DFT results

At the DD-r²SCAN level, the B-O pair (B_{Si}–Oᵢ) in silicon (Si) (lowest-energy structure taken separately for each charge) shows a relaxation volume (charge -1, Fermi level at the valence band top) of -6.1 Å³, a relaxation volume (charge -1, Fermi level at the conduction band bottom) of -3.4 Å³, a slope of the formation energy with tensile biaxial strain in the (001) plane (charge -1, Fermi level at the valence band top, minimum over orientations) of 38 meV/%, a slope of the formation energy with tensile biaxial strain in the (001) plane (charge -1, Fermi level at the valence band top, maximum over orientations) of 53 meV/%, a slope of the formation energy with tensile strain under uniaxial stress along [110] (charge -1, Fermi level at the valence band top, minimum over orientations) of -37 meV/% and a slope of the formation energy with tensile strain under uniaxial stress along [110] (charge -1, Fermi level at the valence band top, maximum over orientations) of 80 meV/%.

At the r²SCAN+rVV10 level, monoclinic (P21/c) HfO2 with Nd on 12.5% of the cation sites and compensating vacancies on 3.12% of the O sites (stress-free, one quasi-random Hf28Nd4O62 cell) (remark: not checked against measurements; the polar phase is strongly distorted) shows an energy relative to the polar Pca21 phase of -10.3 meV per formula unit.

According to optB88-vdW//rev-vdW-DF2, the reaction CHOH* → COH* + H* on Si-terminated Mo3Si(110) (remark: the same calculation in rev-vdW-DF2 missed its lab check) has an activation barrier from the adsorbed reactant of 0.83 eV.

At the DFT-r2SCAN level, the 11 O atoms (those within 4 Å of the defect) at an O vacancy (charge +2; the missing O was bonded to 2 Ga and 2 Zn; nearest metals Ga at 2.5 Å, Zn at 2.6 Å, Zn at 3.0 Å, Ga at 3.1 Å and Zn at 3.1 Å) in a-GaZnO (Ga:Zn = 1:1) (remark: not checked against measurements; a learned potential made the glass; without the cell's charged background, about 0.2 eV higher per unit of positive charge) shows a mean initial-state O 1s binding-energy shift (relative to the same atoms without the defect) of 0.29 eV.

According to B2GP-PLYP-D3(BJ)//ωB97X-D3(BJ), the gas-phase dissociation ZrF4(PMe3) → ZrF3(PMe3) + F (remark: not checked against measurements) has a bond dissociation energy at 0 K of 6.70 eV.

At the DLPNO-CCSD(T)/CBS//B3LYP-D4 plus ωB97M-V/SMD solvation level, the nucleophilic cleavage of the Si–Si bond by HO₂⁻(aq) (O–O intact) in the silicon model cluster Si(SiH₃)(OH)₂-SiH₃ (with 3 extra explicit water molecules and 1 M etchant, via an associative route) (remark: this method missed its lab check; the change with temperature is unreliable) shows a log10 of the Eyring rate per bond in s⁻¹ (80 °C, 1 mol/L of etchant) of 8.0.

According to ωB97M-V/C-PCM//B3LYP-D4, the aqueous cleavage of the Si-H bond of Si(SiH3)(PH2)(OH)-H (a cluster model of silicon with phosphorus) by HF2⁻ (with 3 extra explicit water molecules and 1 M etchant, via an associative route) (remark: this method missed its lab check) has a Gibbs energy of the reactant complex relative to the separated reactants (25 °C) of 22.7 kJ/mol, a Gibbs energy of the first transition state relative to the separated reactants (Si-F forms, 25 °C) of 52.4 kJ/mol, a Gibbs energy of the intermediate relative to the separated reactants (adduct, 25 °C) of 29.9 kJ/mol, a Gibbs energy of the second transition state relative to the separated reactants (Si-H breaks and H transfer, 25 °C) of 55.0 kJ/mol and a Gibbs energy of the product complex relative to the separated reactants (25 °C) of -83.5 kJ/mol.

According to DFT-HSE06, the H-N pair (Hᵢ–Nᵢ) in monoclinic hafnium oxide (charge -1, spin 1/2, about C1 symmetry, nucleus: O with 3 Hf at 2.03 to 2.06 Å, 4.36 Å from the atom with the most spin) (remark: this charge is never the stable one) has an isotropic ¹⁷O hyperfine coupling a of -9.58 MHz, an axial ¹⁷O hyperfine coupling b (A∥ = a + 2b) of -3.74 MHz, a quadrupole coupling eQVzz/h of ¹⁷O of -1.15 MHz, a field-gradient asymmetry η of 0.86, a net spin on the atom (in its Voronoi cell) of 0.021 electrons and a net s spin on the atom (in its PAW sphere) of 0.001 electrons.

According to HSE06 ΔSCF on r²SCAN geometries, an O atom (neighbours Zn at 1.84 Å (which has 3 O), Ga at 1.85 Å (4 O), Zn at 1.89 Å (3 O); 2.8 Å from the defect) at an O vacancy (charge +2; the missing O was bonded to 1 In and 3 Zn; nearest metals In at 2.2 Å, Zn at 2.3 Å, Zn at 2.4 Å, Zn at 2.5 Å and Ga at 3.6 Å) in low-density amorphous InGaZnO₄ (5.24 g/cm³) (remark: not checked against measurements; a learned potential made the glass; includes a lasting rearrangement of the glass; without the cell's charged background, about 0.2 eV higher per unit of positive charge) has a core-level O 1s binding-energy shift (relative to its element's mean in the defect-free film) of 0.41 eV.

According to PBEsol + harmonic transition-state theory on rescaled r²SCAN geometries and vibrations, F migration by the interstitial mechanism in Pd2Si [P-62m] (in the slowest direction, within the (001) plane) (remark: not checked against measurements) has a log10 of the diffusivity in m²/s (100 °C) of -34.5, a log10 of the diffusivity in m²/s (400 °C) of -22.2, a log10 of the diffusivity in m²/s (800 °C) of -16.4, an activation energy of diffusion (Arrhenius slope at 400 °C) of 2.05 eV and a log10 of the diffusion prefactor D0 in m²/s (400 °C) of -6.8.

According to r²SCAN+rVV10//rev-vdW-DF2, a cycloocta-1,5-diene adlayer on Cu(111) (1.41 nm² cell, cod: 1,5-cyclooctadiene) (remark: not checked against measurements) has a mean adsorption energy per adsorbate (negative if bound) (0.7 per nm²) of -0.97 eV.

At the DFT-r2SCAN level, an O self-interstitial in alpha-quartz silica (q = 0) (remark: such values missed their lab check) shows an initial-state O 1s binding-energy shift from the perfect crystal (one atom 3.0 Å from the defect's centre, the highest in value of 3 sorts there) of 0.20 eV, an initial-state O 1s binding-energy shift from the perfect crystal (one atom 3.1 Å from the defect's centre) of -0.07 eV, an initial-state O 1s binding-energy shift from the perfect crystal (one atom 3.3 Å from the defect's centre) of -0.03 eV, an initial-state O 1s binding-energy shift from the perfect crystal (one atom 3.4 Å from the defect's centre) of -0.04 eV, an initial-state O 1s binding-energy shift from the perfect crystal (one atom 3.5 Å from the defect's centre) of 0.08 eV and an initial-state O 1s binding-energy shift from the perfect crystal (one atom 3.8 Å from the defect's centre, the lower in value of 2 sorts there) of -0.11 eV.

At the ωB97M-V//r²SCAN+rVV10 level, LaCp3 adsorbed on hydroxylated α-Al2O3(0001), with 15.3 bridging OH per nm² (coverage 0.73 per nm², intact) (remark: not checked against measurements) shows an adsorption energy (negative if bound) of -1.33 eV.

According to r²SCAN+rVV10, SiMe3(NHSiMe3) adsorbed on hydroxylated bixbyite Y2O3(111), with 3.1 bridging OH per nm² (adsorbed as the whole molecule, 0.52 per square nanometre) (remark: not checked against measurements) has an adsorption energy (negative if bound) of -1.06 eV.

According to r²SCAN+rVV10, a single Al atom on a free-standing 1H-MoS₂ sheet one layer thick, with one S vacancy on its upper face, stretched 4% biaxially (binding site reached from above the sheet) (remark: this method missed its lab check) has a height above the sheet's mid-plane of 1.35 Å.

At the LAK ΔSCF on r²SCAN geometries level, an In atom (neighbours O at 2.08, 2.09, 2.17, 2.18 and 2.25 Å; nearest metal Zn at 2.92 Å) in a-InZnO (In:Zn = 1:5) (defect-free, melt-quenched sample 1) (remark: not checked against measurements; a learned potential made the glass) shows a core-level In 3d binding-energy shift (relative to its element's mean in the defect-free film) of -0.13 eV.

At the r²SCAN-D4//ωB97X-D3(BJ) level, the gas-phase dissociative electron attachment e⁻ + Ni(acac)2 → Ni(acac)⁻ + acac (acac: acetylacetonato) (remark: not checked against measurements; a ground state's spin is unsure) shows a thermochemical threshold energy at 0 K of 3.60 eV.

According to LAK, substitutional hydrogen at the oxygen site in a monoclinic HfO₂(010) capacitor with two Mo(110) electrodes and 5.6 extra oxygen atoms per nm² (interface 1, m-HfO₂ side, 9.8 Å from the electrode's surface plane, site bonded to 3 Hf, 9.4×10¹³ /cm²) (remark: one site in one model; not checked against measurements) has a formation energy at the electrode's Fermi level (against H2 molecules and O2 molecules) of 5.27 eV.

At the r²SCAN+rVV10 level, a 4-layer stack of BN in Ab Bc Ca Ab stacking (stacking listed bottom to top, anions in uppercase, under an out-of-plane electric field D/ε0, positive pointing up, fixed atomic positions, step = top minus bottom vacuum potential, excluding the drop of the applied field itself) (remark: not checked against measurements) shows an electrostatic potential step at 2 V/nm of 2007.3 mV.

At the r²SCAN+rVV10 level, a shorted capacitor of tetragonal (P4mm) PbTiO3 (001) between SrO-ended SrRuO3(001) electrodes (21 cation planes thick, ending in TiO2, cubic perovskite SrRuO3 strained to fit the film, abrupt single-domain model, planes counted from the interface that the polarization points away from) (remark: not checked against measurements) shows a mean cation Bader charge in cation plane 19 of 2.32 e, a mean cation Bader charge in cation plane 20 of 1.43 e and a mean cation Bader charge in cation plane 21 of 2.29 e.

At the r²SCAN+rVV10 level, wurtzite Ga0.75Sc0.25N with Y on 8.33% of the cation sites (stress-free, one quasi-random Ga32Sc12Y4N48 cell) (remark: not checked against measurements) shows an electromechanical coupling kt² of 11.9 %.

At the ωB97M-V//ωB97X-D3(BJ) level, the gas-phase dissociative electron attachment e⁻ + tBuOH → OtBu + H⁻ (parent molecule: tert-butanol) (remark: not checked against measurements) shows a thermochemical threshold energy at 0 K of 3.68 eV.

According to HSE06 on r²SCAN geometries, an O atom (bonded to 2 In and 1 Ga; 2.77 Å from the defect) at an O vacancy (charge +2; the missing O was bonded to 3 In; nearest metals In at 2.3 Å, In at 2.4 Å, In at 2.7 Å, Ga at 3.0 Å and Zn at 3.1 Å) in amorphous indium gallium zinc oxide with an atomic ratio of In:Ga:Zn = 4:2:3 (remark: such values missed their lab check; a learned potential made the glass; includes a lasting rearrangement of the glass) has a quadrupole coupling C_Q of ¹⁷O of 4.88 MHz.

At the RPBE//rev-vdW-DF2 level, CH₃NC(CH₃)NCH₂* on Ru(101̄1) (remark: the same calculation in rev-vdW-DF2 missed its lab check on binding energies) shows a harmonic free energy of adsorption at 10 Pa (200 °C) of -0.66 eV, a harmonic free energy of adsorption at 10 Pa (300 °C) of -0.36 eV and a harmonic free energy of adsorption at 10 Pa (400 °C) of -0.07 eV.